Fe₂Co₅Ni₅ (space group #12), +1% (010) biaxial strain / PBEsol / electronic density of states near the Fermi level (within about 0.4 eV): 1.064 states/eV per atom / electron spin polarization in an energy window around E_F: -57.71 % / maximum local spin moment: 2.670 μB / strain energy: 1.797 meV per atom / mean in-plane normal stress in the tension-positive convention: 2.690 GPa
SnGe₄S₃Te₂ (space group #160) / LDA (remark: doubtful: it relaxed to a cell whose proportions differ from the given one's by over 8%) / V/N: 22.8 Å3/atom
MoO3-II (space group P21/m), +4.5% shear strain between [100] and [010] / r2SCAN+rVV10 (remark: doubtful) / hole effective mass (harmonic mean over directions): 1.756 m0
VCo₃ (space group #221), +3% (111) biaxial strain / SOGGA / calculated VBM–CBM gap: 0.00 eV
Rb6H4ClF (space group C2/m) / r2SCAN+D3(BJ) (remark: without LO-TO splitting) / highest phonon wavenumber at q = 0 (without LO–TO splitting): 750 cm^-1
NaFeHfTe₄ (space group #8) / SevenNet-0 (machine-learned potential) / lowest ω_opt(Γ) (< 0 if imaginary): 48.20 cm^-1
NaSrHfNbO6 (space group F-43m), +2% biaxial strain in the (001) plane / PBEsol / conduction-band effective mass: 0.50 m0
Nb2Co4Si3 (space group P-3m1) / PBEsol / calculated VBM–CBM gap: 0.00 eV
Fe3PdNi12 (space group P4/mmm), +1.5% shear strain between [001] and [110] / PBEsol / calculated VBM–CBM gap: 0.00 eV
Sr₂ZrPbO₆ (space group #14) / DD-PBE0 / calculated minimum direct band gap: 4.266 eV
Y₄Co₂Sn₅ (space group #12) / PBEsol+DMFT / maximum PM-phase persistent d-shell moment: 0.306 μB / max. instantaneous d moment: 1.409 μB / quasiparticle mass enhancement: 1.285
Tl₄MnSnF₁₂ (space group #166), +0.5% (0001) biaxial strain / PBEsol (remark: doubtful) / conduction-band effective mass: 7.90 m0
Ru₂CuAl₄ (space group #166) / SevenNet-0 (machine-learned potential) / Hill-averaged shear modulus G_H: 41.32 GPa / Hill-averaged Young's modulus: 113.6 GPa / elastic stiffness coefficient c11: 231.4 GPa / elastic stiffness coefficient c12: 139.6 GPa / elastic stiffness coefficient c13: 105.7 GPa / elastic stiffness coefficient c33: 208.2 GPa
SnGeSi4N8 (space group I-4) / HSE06 / calculated VBM–CBM gap: 4.26 eV
Ir4Pt6Ni2CuAu3 (space group P1), on the lattice of Co4Pt6Ni2CuAu3 / HISS / electronic density of states near the Fermi level (within about 0.4 eV): 0.602 states/eV per atom
CaCdPH (space group P63mc), +2% biaxial strain in the (0001) plane / r2SCAN (remark: doubtful: two programs disagree under PBEsol) / hole effective mass (harmonic mean over directions): 0.871 m0
Sr₂IrAl₂ (space group #12), lattice parameters set to Sr₂IrGa₂ values / HSE06 / electronic density of states near the Fermi level (within about 0.2 eV): 0.510 states/eV per atom
CoFe2Ni9 (space group P4/mmm) / MACE-MPA-0 (machine-learned potential) / B_0: 213 GPa
ScNiCr₂O₆ (space group #146) / MACE-MPA-0 (machine-learned potential) / V/N: 10.4 Å3/atom
Mn₂Fe₅Pd₃ (space group #10) / PBEsol (remark: doubtful) / average distance from the Pd site to its 12 nearest neighbors: 2.613 angstrom
In4Al2NAs5 (space group P3m1), at 4.5 GPa / PET-OMat-S (machine-learned potential) / V/N: 23.5 Å3/atom
Sc₂TaCo₂ (space group #65) / PBEsol / lowest ω_opt(Γ) (< 0 if imaginary): 49.43 cm^-1
Cd₂InVAs₄ (space group #82) / PBEsol / electronic density of states near the Fermi level (within about 0.2 eV): 0.189 states/eV per atom / Hill-averaged shear modulus G_H: 11.99 GPa / Hill-averaged Young's modulus: 33.71 GPa / elastic stiffness coefficient c11: 74.39 GPa / elastic stiffness coefficient c12: 55.76 GPa / elastic stiffness coefficient c13: 52.47 GPa
MgPd₅Al₄ (space group #123) / r2SCAN / calculated VBM–CBM gap: 0.00 eV